[rev-vdW-DF2] MgCd₃Te₄ (magnesium cadmium telluride) (No. 25) (remark: doubtful: it includes the strain energy of another functional's geometry): energy relative to the I-42m order = -0.271 meV/atom
[HSE03] intermetallic Hf₂IrAl₅ (No. 12): calculated band gap = 0.00 eV